formula & space group & system & functional & remark & result \\
\hline
polar o-phase HfO$_{2}$ (Pca21, No. 29) with anion-site fractions of 3.12% N and 3.12% H & - & zero stress, Hf$_{32}$O$_{60}$N$_{2}$H$_{2}$ supercell, single domain, axis 1 ∥ long axis, axis 3 ∥ P (fluorite reference) & LDA & not checked against measurements & stiffness tensor element c$_{11}$ 427 GPa; stiffness tensor element c$_{22}$ 413 GPa; stiffness tensor element c$_{33}$ 412 GPa; stiffness tensor element c$_{23}$ 143 GPa; stiffness tensor element c$_{13}$ 136 GPa; stiffness tensor element c$_{12}$ 170 GPa \\
clean α-Al$_{2}$O$_{3}$(0001) & - & Cl atom (bonded to Nb; Cl-Nb 2.44 Å) of intact adsorbed NbCl5, adsorbed at a surface density of 0.73 × 10¹⁴ per cm² & HSE06 ΔSCF on r²SCAN+rVV10 geometries & its lab check passed, but had no case like this; at best metastable, as a reacted form is lower; less sure, as electrons probably drifted into a level that the hole pulls down & Cl 2p3/2 core ionization energy (relative to the vacuum level of the surface with no adsorbate, calibrated using one experimental peak) 202.90 eV \\
O adsorbed on clean Ir(111), coverage 23.6 nm⁻² & - & reaction H2O(g) → O(surface) + H2(g), in-plane supercell area: 0.76 nm2 & RPBE//r²SCAN+rVV10 & r2SCAN+rVV10 missed its lab check; a rebuilt layer, which a real surface needn't reach; r2SCAN+rVV10's magnetism here may be an artefact & average ΔE of reaction over the coverage range from zero to the present coverage 1.73 eV \\
VN/Hf$_{0.5}$Zr$_{0.5}$O$_{2}$/VN capacitor (polar Pca2_1 (001) film, (110) electrodes, short-circuited) & - & 8 cation planes thick, ordered alloy, rock-salt VN strained to fit the film, single domain, polarization counted from cubic fluorite & PBEsol on r²SCAN+rVV10 geometries & the same calculation in r2SCAN+rVV10 missed its lab check; the electrode is strained by up to 6.4%; an electrode reconstructed; an interface reacted; includes any change in the interface's bonding & change in electron barrier height on polarisation reversal (pointing away from the electrode minus towards it) 0.10 eV \\
TiN & Fm-3m & ordered alloy with Cu on 1 of 8 Ti sites, neutral Ti7CuN8 cell of symmetry R3m, in tension along [100], other stresses relaxed & RPBE & the cell distorts with no load, and only one orientation of that was followed & true axial stress σ$_{t}$ under 8.8% tensile strain 14.7 GPa; true axial stress σ$_{t}$ under 9.1% tensile strain 14.0 GPa; true axial stress σ$_{t}$ under 9.4% tensile strain 13.7 GPa; true axial stress σ$_{t}$ under 10% tensile strain 13.1 GPa \\
amorphous Ru$_{37}$Ta$_{37}$N$_{26}$ with one Ta atom replaced by P & - & mean of the per-site values & RPBE on r²SCAN geometries & not checked against measurements; a learned potential made the glass; only 2 sites gave a value & site-substitution energy against elemental bulk P and Ta 1.49 eV \\
rock salt tantalum carbide & Fm$\bar{3}$m & Rh$_{Ta}$ center & r2SCAN & not checked against measurements & triply degenerate eigenvalue of the elastic dipole tensor (> 0 for dilatation of the crystal) -1.3 eV \\
H-terminated GaN(0001) apart from the reaction site & - & reaction NH3(g) + C2H5* → NH2* + C2H6(g) (exchange with a surface group; the molecule's H atom bonds to the surface group's C atom, and the rest of the molecule stays on the surface) at a surface Ga atom, three out of four top-layer atoms carry H, as does an Ga next to the site, 1.05 nm² simulation cell & rev-vdW-DF2//r²SCAN+rVV10 & not checked against measurements & pre-desorption reaction energy, from separated reactants to adsorbed products -0.59 eV; E$_{des}$ (product) -0.05 eV \\
an interstitial O2 molecule in amorphous InGaZnO4 of low density (4.75 g/cm³) & - & mean over sites beside voids, Fermi level at the conduction band minimum, against O2 gas & HSE06 (relaxed in HSE06) & a learned potential made the glass; not checked against measurements, and a related check on crystals missed; without dispersion & charged-state formation energy (q = -1) -0.55 eV; charged-state formation energy (q = -2) -0.57 eV \\
HCHO* → CH$_{2}$* + O* on acac-precovered Mo(110) (2.3 acac/nm²) & - & 1.75 nm² cell, acac: acetylacetonate & r²SCAN+rVV10//rev-vdW-DF2 & not checked against measurements; the layer rearranges into a lower form than its reference; the layer has a lower arrangement that the search missed & reaction energy with each species adsorbed separately -1.79 eV \\
4H-silicon carbide & - & Ge$_{Si}$-F$_{C}$ associate, 4H polytype, charge 0, spin 1/2, on the hexagonal site of Si and the quasi-cubic site of C, about C1 symmetry, nucleus: Si with 3 C at 1.83 to 1.85 Å and 1 Si at 2.65 Å, with the most spin & DD-PBE0 on HSE06 geometries & - & atomic spin population (Voronoi partitioning) 0.354 electrons \\
Ge–Ge bond oxidation in Ge(GeH$_{3}$)(OH)$_{2}$-GeH$_{3}$ (a germanium cluster model) by Br$_{2}$ in aqueous solution & - & microsolvated by 3 additional waters, 1 mol/L etchant, concerted oxidation & r²SCAN-D4/SMD//B3LYP-D4 & this method missed its lab check; the change with temperature is unreliable; ωB97M-V's barriers for Ge and SiGe are far above those from measured etch rates & decadic logarithm of the Eyring–Polanyi rate per bond in s⁻¹ at 80 °C with etchant at 1 mol dm⁻³ 4.9 \\
surface-bound CHCHCHCHCH on aluminum-terminated NiAl(100) & - & - & r²SCAN+rVV10//rev-vdW-DF2 & the same calculation in rev-vdW-DF2 missed its lab check & ΔE$_{form}$ (ref. CH$_{4}$(g) and H$_{2}$(g)) 4.45 eV \\
reaction Si3H8* → SiH3SiH2* + SiH3* on Si-terminated IrSi(011) (axes b < a < c) precovered with 8.9 Cl per nm² & - & periodic surface cell of 1.57 square nanometres & r²SCAN+rVV10//rev-vdW-DF2 & not checked against measurements & reaction energy with each species adsorbed separately -2.72 eV \\
HCOOH adsorbed on bare bixbyite In2O3(111) & - & coverage 0.56 per nm², reacted: split into CHO2 (on In) and H (on O), 1 O-H bond opened & rev-vdW-DF2//r²SCAN+rVV10 & other products may be lower & energy change on reactive adsorption of the gas-phase molecule (negative if exothermic) -2.26 eV \\
Al-P bond breaking by HF(aq) in AlP modeled as an Al(OH)$_{2}$(H$_{2}$O)-PH$_{2}$ cluster & - & 3 extra explicit H2O, [etchant] = 1 M, direct, adduct-free alternative to the lowest pathway found & PBE0-D3(BJ)/SMD//B3LYP-D4 & this method missed its lab check; the metal has fewer neighbors than in many solids, so may react far more easily than its film; the metal may hold too few waters; ωB97M-V's barriers on metals are below measured ones & free energy of activation ΔG$_{act}$ (25 °C, max. rise from reactants or any prior minimum) 38.3 kJ mol⁻¹ \\
polar orthorhombic ZrO$_{2}$ (space group 29) with cation-site Ga at 6.25% and compensating O vacancies on 1.56% of the O sublattice & - & in-plane cell vectors of the polar phase's (111) plane scaled by -1% biaxial strain, own orientation of lowest energy, one special quasi-random Zr$_{30}$Ga$_{2}$O$_{63}$ cell & r²SCAN+rVV10 & not checked against measurements; the best-oriented polar phase is strongly distorted & shortest edge length of the pseudo-cubic unit cell 5.045 Å; length of the middle pseudocubic axis 5.070 Å; largest of the three pseudocubic cell lengths 5.252 Å \\
bare monoclinic HfO2(-111) & - & surface Hf atom (bonded to 6 O, and to O of the adsorbate; 1.4 Å below the adsorbate-free surface's top heavy atom; one of 2 alike) beside the adsorbed product of the step CCTBA → CO* + C11H10Co2O5* (CCTBA dissociates at its Co-C bond), coverage 0.76 per nm² & HSE06 ΔSCF on r²SCAN+rVV10 geometries & its lab check passed, but had no case like this; the product may have lower forms; less sure for a transition metal in a compound & XPS chemical shift of Hf 4f7/2 from the substrate component 0.16 eV \\
(0001) surface of β-Si$_{3}$N$_{4}$ bearing 6.0 OH and 6.0 NH per nm² & - & recoil ejection of H from the surface, hydrogen at a depth of 0.69 Å from the slab's highest atom, attached through 1 H–N bond, recoiling perpendicularly outward, 0 K, 1.50 nm² cell & r2SCAN & - & pre-recoil H–N bond distance between the kicked species and the surface 1.02 Å; QTAIM charge of the kicked H atom prior to the kick 0.48 e; mean Bader charge ⟨q_N⟩ of its bonding partners before the recoil -2.00 e \\
gas-phase ligand-exchange reaction SiHCl$_{2}$CH$_{2}$CH$_{3}$ + Zn(C$_{2}$H$_{5}$)$_{2}$ → SiCl$_{2}$(CH$_{2}$CH$_{3}$)$_{2}$ + ZnH(C$_{2}$H$_{5}$) & - & - & r²SCAN-D4//ωB97X-D3(BJ) & not checked against measurements & enthalpy of the singlet transition state relative to the separated reactants at 298 K 96.3 kJ mol⁻¹ \\
water attack on cluster-modeled SiO$_{2}$ (Si(OSiH$_{3}$)F$_{2}$-OSiH$_{3}$) with Si-O bond rupture in aqueous solution & - & model with 4 extra explicit waters, reacting associatively in pure water & ωB97M-V/SMD//B3LYP-D4 & this method missed its lab check & Gibbs free energy of the reactant complex relative to the separated reactants at 25 °C 26.6 kJ mol⁻¹; free energy of the Si–O bond-forming transition state TS1 relative to the isolated reactants at 25 °C 42.3 kJ mol⁻¹; relative Gibbs energy of intermediate 1 (adduct, 25 °C, separated reactants = 0) 30.0 kJ mol⁻¹; free energy of the hydrogen-transfer transition state TS2 with respect to the isolated reactants at 25 °C 33.8 kJ mol⁻¹; G(INT2, adduct) − G(separated reactants) at 25 °C 27.6 kJ mol⁻¹; ΔG(TS3, 2 H transfers) vs. separated reactants at 25 °C 45.2 kJ mol⁻¹ \\
SrF2(111) & - & reaction Sr(py)2* + 2 F* → Sr vacancy + SrF2(py)2(g) (py = pyridine) at a top Sr atom (originally bonded to 7 F), 1.29 nm² cell & ωB97M-V//r²SCAN+rVV10 & not checked against measurements; a state may be metastable; crowded by its periodic images & etch product desorption energy 6.02 eV \\
m-zirconia & - & B$_{i}$ center & DD-RSH-CAM & a lower state may be missing; a further charge may be stable; this method missed its lab check & lowest stable charge state -3 e \\
CdTe & F-43m & Te vacancy at the Te core of the 30° Shockley partial, Burgers vector 1/6⟨112⟩, line along ⟨110⟩, glide plane (111), lowest core structure found, one defect per 18.5 Å of line & r2SCAN & this method missed its lab check in Si; includes the potential of a charged line, which depends on the cell & segregation energy to the dislocation with E$_{F}$ at VBM + 0.51 eV, sign chosen so that positive means attraction 1.66 eV; segregation energy to the dislocation with E$_{F}$ at VBM + 1.12 eV, sign chosen so that positive means attraction 0.98 eV \\
the second transition state in the aqueous cleavage of the Si-O bond of Si(OH)3-OAl(OH)3⁻ (a cluster model of a silicate of Al) by F⁻ & - & 3 further explicit waters, etchant at 1 mol/L, associative path; at this point: H transfer & B3LYP-D4/C-PCM & continuum solvation is poor at so high a charge & Si–O_LG distance (LG: leaving group) 1.849 Å; magnitude of the imaginary frequency ν‡ 192 cm^-1 \\
diamond cubic silicon & Fd$\bar{3}$m & S$_{Si}$ center, charge +1, spin 1/2, about Td symmetry, nucleus: Si with 4 Si at 2.36 to 2.37 Å, 5.87 Å from the atom with the most spin, mean of 12 alike & HSE06 & - & atomic spin population (Voronoi partitioning) 0.006 electrons; s-projected spin magnetization within the atom's PAW sphere 0.001 electrons; N$_{p}$↑ − N$_{p}$↓ in the atom's PAW sphere 0.001 electrons \\
amorphous indium zinc oxide with an atomic In:Zn ratio of 1:3 & - & O atom (bonded to 1 In and 3 Zn; 3.59 Å from the defect) at an O vacancy (charge +2; the missing O was bonded to 2 In and 1 Zn; nearest metals In at 2.4 Å, In at 2.4 Å, Zn at 2.7 Å, Zn at 3.0 Å and Zn at 3.4 Å) & LAK on r²SCAN geometries & such values missed their lab check; a learned potential made the glass & NQCC C_Q for ¹⁷O -2.61 MHz \\
amorphous In-Ga-Zn oxide (In:Ga:Zn = 1:4:1) & - & O atom (bonded to 1 In and 2 Ga; 3.22 Å from the defect) at an O vacancy (charge +2; the missing O was bonded to 3 In and 1 Ga; nearest metals In at 2.4 Å, In at 2.5 Å, In at 2.5 Å, Ga at 2.5 Å and Ga at 3.2 Å) & r2SCAN & such values missed their lab check; a learned potential made the glass; includes a lasting rearrangement of the glass & NQCC C_Q for ¹⁷O 6.56 MHz; quadrupolar asymmetry parameter η$_{Q}$ 0.55 \\
wurtzite AlN & P63mc & Na on Al's site, charge +2, spin 1, about C3v symmetry, nucleus: Al with 4 N at 1.86 to 1.92 Å, 1.92 Å from the atom with the most spin, mean of 3 alike & PBEsol on HSE06 geometries & the ground state is unsure; may be spin-contaminated & e²qQ/h of ²⁷Al 5.96 MHz; atomic spin population (Voronoi partitioning) 0.001 electrons \\
BN (boron nitride) & F$\bar{4}$3m & nitrogen recoil atom, 29.7 eV PKA bonded to 4 B, 184-atom supercell, 0 K, recoil along [1 0.08 0.09], 55° from the direction to a bonded neighbor, impact parameter 0.5 Å relative to the N atom 3.6 Å ahead, single trajectory & r²SCAN molecular dynamics & - & distance between the recoiling atom and its original site 25.77 fs into the recoil 2.35 Å; distance between the recoiling atom and its original site 39.66 fs into the recoil 2.63 Å; distance between the recoiling atom and its original site 57.88 fs into the recoil 2.89 Å; distance between the recoiling atom and its original site 88.25 fs into the recoil 3.01 Å; distance between the recoiling atom and its original site 129.63 fs into the recoil 3.06 Å \\
one adsorbed Os atom on an Rh(110) substrate & - & - & transition-state theory on r²SCAN+rVV10 with PBEsol's prefactor & this method missed its lab check on barriers; functionals disagree on its spin; the slab's magnetism may be an artefact & adatom hop rate per path along the easy diffusion direction at 25 °C 200 s⁻¹; adatom hop rate per path along the easy diffusion direction at 100 °C 19000 s⁻¹; adatom hop rate per path along the easy diffusion direction at 250 °C 3.5e+06 s⁻¹; adatom hop rate per path along the easy diffusion direction at 400 °C 6.3e+07 s⁻¹ \\
GeSe$_{2}$ glass & - & one HF molecule, at one cell's bottleneck, in a ring of 13 Ge and 13 Se atoms, centred 2.9 Å from the nearest atom of the undisturbed glass, closest contact H to Se 2.40 Å, at the transition state & r²SCAN+rVV10 & a learned potential made the glass & highest harmonic frequency of the guest (host atoms fixed) 3750 cm^-1; 2nd highest harmonic vibrational wavenumber of the guest in the rigid glass 420 cm^-1; 3rd largest harmonic wavenumber of the guest species with the host immobilized 170 cm^-1; 4th highest guest harmonic frequency in the frozen-host approximation 100 cm^-1; 5th highest guest harmonic frequency in the frozen-host approximation 60 cm^-1 \\